DFT results

compound; case; theory; remark; result
Ga in place of Zr at the 180° domain wall on (010) in polar orthorhombic (Pca21) ZrO2; with the tetragonal pattern reversed and the polar layers in register, which is locally Pbca, charge -1, defect at (0, 0, 0) of the non-polar parent's cell, one defect per 54 Å² of wall; r2SCAN on r2SCAN+rVV10 geometries; "not checked against measurements; uncorrected for its images' field, which can attract the wall"; "trapping energy of the defect at the domain wall, positive if attractive 0.002 eV; magnitude of ΔE between the domains on either side of the wall 0.001 eV"
O in place of N at the 180° domain wall on (21-30) in wurtzite AlN; an IDB* with a kink every 2½ cells, whose step moves those kinks, at +4% biaxial strain across the polar axis, charge +1, one defect per 83 Å² of wall; HSE06 on r2SCAN+rVV10 geometries; "not checked against measurements; uncorrected for its images' field, which can attract the wall"; "trapping energy of the defect at the domain wall, positive if attractive 0.104 eV; magnitude of ΔE between the domains on either side of the wall 0.000 eV"
interstitial O at the 180° domain wall on (010) in polar orthorhombic (Pca21) HfO2; locally Pbca boundary, tetragonal motif reversed, polar layers not offset, defect with charge -2 at (0, 0, 0.5) in the paraelectric parent cell, 53 Å² of boundary per defect; r2SCAN on r2SCAN+rVV10 geometries; "not checked against measurements; the defect partly reverses its neighbours; the defect changes its form as the wall passes; a layer can be half reversed, so the wall's places are only nominal; the extra O can hold its layer partly reversed; uncorrected for its images' field, which can attract the wall"; trapping energy of the defect at the domain wall, positive if attractive 0.016 eV
Sc_Ga + V_N complex at the (21-30)-plane 180° domain wall in wurtzite GaN; IDB* wall with one kink per 2.5 unit cells, moving by kink propagation, q = +1, defect sites (0.333, 0.667, 0) and (0.333, 0.667, -0.5) in the non-polar parent cell, wall area per defect 87 Å²; PBEsol on r2SCAN+rVV10 geometries; "not checked against measurements; uncorrected for its images' field, which can attract the wall"; "trapping energy of the defect at the domain wall, positive if attractive 0.410 eV; magnitude of ΔE between the domains on either side of the wall 0.029 eV"
Y in place of Hf paired with a vacancy of O at the 180° domain wall on (010) in polar orthorhombic (Pca21) Hf0.5Zr0.5O2; with the tetragonal pattern kept and the polar layers in register, cations ordered in planes that alternate along c, charge +1, defect at (0, 0, 0) and (0.25, -0.25, 0.25) of the non-polar parent's cell, 3-fold O site, one defect per 53 Å² of wall; LDA on r2SCAN+rVV10 geometries; "not checked against measurements; the wall slides freely from some places; the wall is held partway through a step, so it depends on the defects' spacing; uncorrected for its images' field, which can attract the wall"; trapping energy of the defect at the domain wall, positive if attractive 0.559 eV
Si_Hf defect at the head-to-tail 90° (011) domain wall in Pca21 HfO2; b↔c twin, operation (a,c,b), charge state 0, defect at (0.5, 0.5, 0) in the nonpolar parent cell, one defect per 74 Å² of domain wall; HSE06 on r2SCAN+rVV10 geometries; "not checked against measurements; the wall slides freely from some places"; trapping energy of the defect at the domain wall, positive if attractive 1.000 eV
Nd substituting for Al at the 180° domain wall on (10-10) in wurtzite AlN; inversion boundary IDB* with zigzag structure, defect with q = 0, periodic wall area 93 Å² per defect; r2SCAN+rVV10; not checked against measurements; "trapping energy of the defect at the domain wall, positive if attractive 0.045 eV; magnitude of ΔE between the domains on either side of the wall 0.000 eV"
proton bonded to O at the 180° domain wall on (100) in polar orthorhombic (Pca2₁) ZrO2; tetragonal order parameter of equal sign on both sides, polar layers in registry, charge q = +1, defect at (0.25, 0.75, 0.25) referred to the nonpolar parent cell, O site (CN 3), 51 Å² of wall per defect; PBEsol on r2SCAN+rVV10 geometries; "not checked against measurements; the fixed cell favours places midway through a step; uncorrected for its images' field, which can attract the wall"; trapping energy of the defect at the domain wall, positive if attractive -0.003 eV
W dopant on the Hf site at the 180° (100) domain wall in orthorhombic Pca2_1 Hf0.5Zr0.5O2; with the tetragonal pattern reversed and the polar layers in register, cations ordered in planes that alternate along c, charge +2, defect at (0, 0, 0) of the non-polar parent's cell, one defect per 51 Å² of wall; r2SCAN on r2SCAN+rVV10 geometries; "not checked against measurements; uncorrected for its images' field, which can attract the wall"; "trapping energy of the defect at the domain wall, positive if attractive 0.169 eV; magnitude of ΔE between the domains on either side of the wall 0.006 eV"
N_O defect at the head-to-tail 90° (011) domain wall in Pca21 HfO2; a twin that exchanges b and c, by the operation (a,c,b), charge -1, defect at (0.25, 0.75, 0.75) of the non-polar parent's cell, 3-fold O site, one defect per 74 Å² of wall; PBEsol on r2SCAN+rVV10 geometries; "not checked against measurements; the periodic cell distorts the wall's potential step; the wall slides freely from some places; uncorrected for its images' field, which can attract the wall"; trapping energy of the defect at the domain wall, positive if attractive 0.126 eV
vacancy of O at the head-to-tail 90° domain wall on (101) in tetragonal PbTiO3; defect coordinates (0.5, 0, 0.5) referred to the nonpolar parent cell, charge q = +2, wall coverage of one defect per 89 Å²; PBEsol on r2SCAN+rVV10 geometries; "not checked against measurements; the periodic cell distorts the wall's potential step; uncorrected for its images' field, which can attract the wall"; "trapping energy of the defect at the domain wall, positive if attractive 0.226 eV; magnitude of ΔE between the domains on either side of the wall 0.003 eV"
Fe_Ti–V_O defect dipole at a (100) 180° ferroelectric domain wall in tetragonal PbTiO3; with a and b clamped to SrTiO3, charge +1, defect at (0.5, 0.5, 0.5) and (0, 0.5, 0.5) of the non-polar parent's cell, one defect per 65 Å² of wall; LDA on r2SCAN+rVV10 geometries; "not checked against measurements; uncorrected for its images' field, which can attract the wall"; "trapping energy of the defect at the domain wall, positive if attractive 0.349 eV; magnitude of ΔE between the domains on either side of the wall 0.001 eV"
Al_Hf–V_O complex at the head-to-tail 90° (011) domain wall in orthorhombic Pca21 HfO2; a twin that exchanges b and c, by the operation (a,c,b), charge +1, defect at (0, 0, 0) and (0.25, -0.25, -0.25) of the non-polar parent's cell, 3-fold O site, one defect per 74 Å² of wall; HSE06 on r2SCAN+rVV10 geometries; "not checked against measurements; the periodic cell distorts the wall's potential step; the wall slides freely from some places; uncorrected for its images' field, which can attract the wall"; trapping energy of the defect at the domain wall, positive if attractive 0.862 eV
N in place of O at the 180° domain wall on (100) in polar orthorhombic (Pca21) Hf0.5Zr0.5O2; with the tetragonal pattern kept and the polar layers in register, cations ordered in planes that alternate along c, charge -1, defect at (0.25, 0.25, 0.25) of the non-polar parent's cell, 4-fold O site, one defect per 51 Å² of wall; r2SCAN on r2SCAN+rVV10 geometries; "not checked against measurements; the fixed cell favours places midway through a step; uncorrected for its images' field, which can attract the wall"; trapping energy of the defect at the domain wall, positive if attractive -0.026 eV
La dopant on the Hf site at the 180° (010) domain wall in orthorhombic Pca2_1 HfO2; locally Pbca boundary, tetragonal motif reversed, polar layers not offset, defect with charge -1 at (0, 0, 0) in the paraelectric parent cell, 53 Å² of boundary per defect; PBEsol on r2SCAN+rVV10 geometries; "not checked against measurements; uncorrected for its images' field, which can attract the wall"; "trapping energy of the defect at the domain wall, positive if attractive 0.073 eV; magnitude of ΔE between the domains on either side of the wall 0.001 eV"
Mn substituting for Al at the 180° domain wall on (10-10) in wurtzite AlN; inversion boundary IDB* with zigzag structure, defect with q = -1, periodic wall area 93 Å² per defect; HSE06 on r2SCAN+rVV10 geometries; "not checked against measurements; uncorrected for its images' field, which can attract the wall"; "trapping energy of the defect at the domain wall, positive if attractive 0.046 eV; magnitude of ΔE between the domains on either side of the wall 0.000 eV"
a proton bound to O at the head-to-tail 90° domain wall on (011) in polar orthorhombic (Pca21) HfO2; a twin that exchanges b and c, by the operation (a,c,b), charge +1, defect at (0.25, 0.75, 0.75) of the non-polar parent's cell, 3-fold O site, one defect per 74 Å² of wall; r2SCAN on r2SCAN+rVV10 geometries; "not checked against measurements; the periodic cell distorts the wall's potential step; the wall slides freely from some places; the wall is held partway through a step, so it depends on the defects' spacing; uncorrected for its images' field, which can attract the wall"; trapping energy of the defect at the domain wall, positive if attractive 0.271 eV
Ta in place of Hf paired with N in place of O at the 180° domain wall on (010) in polar orthorhombic (Pca21) HfO2; with tetragonal displacements continuing across the wall and no slip of the polar layers, defect associate of charge 0 occupying (0, 0, 0) and (0.25, -0.25, 0.25) in reduced coordinates of the nonpolar parent, 3-fold coordinated oxygen site, 53 Å² of wall per associate; r2SCAN+rVV10; not checked against measurements; "trapping energy of the defect at the domain wall, positive if attractive 0.107 eV; magnitude of ΔE between the domains on either side of the wall 0.485 eV"
Al substituting for Zn at the 180° domain wall on (21-30) in wurtzite ZnO; an IDB* broken by a kink at every 2.5 cells, which steps forward by shifting these kinks along, carrying one defect of charge +1 on every 89 Å² of wall; LDA on r2SCAN+rVV10 geometries; "not checked against measurements; uncorrected for its images' field, which can attract the wall"; "trapping energy of the defect at the domain wall, positive if attractive 0.113 eV; magnitude of ΔE between the domains on either side of the wall 0.001 eV"
co-substituted Mg_Al–O_N pair at the 180° (21-30) DW in wurtzite-phase AlN; IDB* wall with one kink per 2.5 unit cells, moving by kink propagation, q = 0, defect sites (0.333, 0.667, 0) and (-0.333, 0.333, 0) in the non-polar parent cell, wall area per defect 82 Å²; HSE06 on r2SCAN+rVV10 geometries; not checked against measurements; "trapping energy of the defect at the domain wall, positive if attractive 0.169 eV; magnitude of ΔE between the domains on either side of the wall 0.000 eV"
Y in place of Hf paired with a vacancy of O at the 180° domain wall on (010) in polar orthorhombic (Pca21) HfO2; with the tetragonal pattern kept and the polar layers in register, charge +1, defect at (0, 0, 0) and (0.25, -0.25, 0.25) of the non-polar parent's cell, 3-fold O site, one defect per 53 Å² of wall; PBEsol on r2SCAN+rVV10 geometries; "not checked against measurements; the wall slides freely from some places; the wall is held partway through a step, so it depends on the defects' spacing; uncorrected for its images' field, which can attract the wall"; trapping energy of the defect at the domain wall, positive if attractive 0.441 eV
H in place of O at the 180° domain wall on (010) in polar orthorhombic (Pca21) Hf0.5Zr0.5O2; with the tetragonal pattern kept and the polar layers in register, cations ordered in planes that alternate along c, charge +1, defect at (0.25, 0.75, 0.25) of the non-polar parent's cell, 3-fold O site, one defect per 53 Å² of wall; r2SCAN+rVV10; "not checked against measurements; uncorrected for its images' field, which can attract the wall"; "trapping energy of the defect at the domain wall, positive if attractive 0.064 eV; magnitude of ΔE between the domains on either side of the wall 0.019 eV"
Nb in place of Hf at the 180° domain wall on (010) in polar orthorhombic (Pca21) HfO2; with the tetragonal pattern kept and the polar layers in register, charge +1, defect at (0, 0, 0) of the non-polar parent's cell, one defect per 53 Å² of wall; LDA on r2SCAN+rVV10 geometries; "not checked against measurements; uncorrected for its images' field, which can attract the wall"; "trapping energy of the defect at the domain wall, positive if attractive 0.193 eV; magnitude of ΔE between the domains on either side of the wall 0.002 eV"
Si dopant on the Hf site at the 180° (110) domain wall in orthorhombic Pca2_1 Hf0.5Zr0.5O2; with the tetragonal pattern reversed and the polar layers in register, cations ordered in planes that alternate along c, charge 0, defect at (0, 0, 0) of the non-polar parent's cell, one defect per 74 Å² of wall; LDA on r2SCAN+rVV10 geometries; "not checked against measurements; the wall is held partway through a step, so it depends on the defects' spacing"; trapping energy of the defect at the domain wall, positive if attractive 0.359 eV
Si in place of Zr at the 180° domain wall on (010) in polar orthorhombic (Pca21) ZrO2; with the tetragonal pattern kept and the polar layers in register, charge 0, defect at (0, 0, 0) of the non-polar parent's cell, one defect per 54 Å² of wall; PBEsol on r2SCAN+rVV10 geometries; "not checked against measurements; the defect partly reverses its neighbours; the wall slides freely from some places; the wall is held partway through a step, so it depends on the defects' spacing"; trapping energy of the defect at the domain wall, positive if attractive 0.830 eV
a vacancy of O at the 180° domain wall on (110) in polar orthorhombic (Pca21) Hf0.5Zr0.5O2; with the tetragonal pattern reversed and the polar layers in register, cations ordered in planes that alternate along c, charge +2, defect at (0.25, 0.25, 0.25) of the non-polar parent's cell, 4-fold O site, one defect per 74 Å² of wall; r2SCAN on r2SCAN+rVV10 geometries; "not checked against measurements; uncorrected for its images' field, which can attract the wall"; "trapping energy of the defect at the domain wall, positive if attractive 0.051 eV; magnitude of ΔE between the domains on either side of the wall 0.169 eV"
Si substituting for Al at the 180° domain wall on (10-10) in wurtzite AlN; inversion boundary IDB* with zigzag structure, defect with q = +1, periodic wall area 185 Å² per defect; r2SCAN on r2SCAN+rVV10 geometries; "not checked against measurements; uncorrected for its images' field, which can attract the wall"; "trapping energy of the defect at the domain wall, positive if attractive 0.096 eV; magnitude of ΔE between the domains on either side of the wall 0.000 eV"
Ce in place of Al at the 180° domain wall on (11-20) in wurtzite AlN; the armchair inversion boundary, charge +1, one defect per 107 Å² of wall; r2SCAN+rVV10; "not checked against measurements; uncorrected for its images' field, which can attract the wall"; "trapping energy of the defect at the domain wall, positive if attractive 0.055 eV; magnitude of ΔE between the domains on either side of the wall 0.000 eV"
Zn substituting for Al at the 180° domain wall on (10-10) in wurtzite AlN; inversion boundary IDB* with zigzag structure, defect with q = -1, periodic wall area 93 Å² per defect; LDA on r2SCAN+rVV10 geometries; "not checked against measurements; uncorrected for its images' field, which can attract the wall"; "trapping energy of the defect at the domain wall, positive if attractive 0.050 eV; magnitude of ΔE between the domains on either side of the wall 0.000 eV"
Gd dopant on the Hf site at the 180° (100) domain wall in orthorhombic Pca2_1 Hf0.5Zr0.5O2; tetragonal pattern continued through the wall, zero offset of the polar layers, cation order of alternating c planes, one defect (q = -1) per 51 Å² of wall, located at (0, 0, 0) in the cell of the nonpolar parent; r2SCAN on r2SCAN+rVV10 geometries; "not checked against measurements; the two domains differ here, though by symmetry they shouldn't; the fixed cell favours places midway through a step; uncorrected for its images' field, which can attract the wall"; trapping energy of the defect at the domain wall, positive if attractive -0.014 eV
Ag-on-Li substitutional defect at the 180° ferroelectric domain wall parallel to (11-20) in R3c LiNbO3; Y-wall geometry, charge state 0, defect at (0.25, 0.25, 0.25) in the paraelectric parent's rhombohedral setting, one defect per 82 Å² of wall area; PBEsol on r2SCAN+rVV10 geometries; not checked against measurements; "trapping energy of the defect at the domain wall, positive if attractive 0.101 eV; magnitude of ΔE between the domains on either side of the wall 0.001 eV"
yttrium replacing zirconium paired with a vacancy of oxygen at the 180-degree domain wall on (100) in polar orthorhombic (Pca21) ZrO2; with the tetragonal pattern reversed and the polar layers in register, charge +1, defect at (0, 0, 0) and (0.25, -0.25, 0.25) of the non-polar parent's cell, 3-fold O site, one defect per 51 Å² of wall; LDA on r2SCAN+rVV10 geometries; "not checked against measurements; the defect changes its form as the wall passes; a layer can be half reversed, so the wall's places are only nominal; the wall slides freely from some places; the wall is held partway through a step, so it depends on the defects' spacing; uncorrected for its images' field, which can attract the wall"; trapping energy of the defect at the domain wall, positive if attractive 1.160 eV